First-principles data

Crystal  Symmetry  Case  Theory  Remark  Result
zircon-type LuVO₄  I4₁/amd  cadmium at the lutetium position, 1-in-8 replacement  r²SCAN+D3(BJ)-ATM  -  cell spin magnetic moment 1 μB; largest single-site spin moment (m_max) 0.068 μB
L12 MnNi₃  -  gallium at the nickel position, 1-in-24 replacement  r2SCAN  doubtful  cell spin magnetic moment 43.66 μB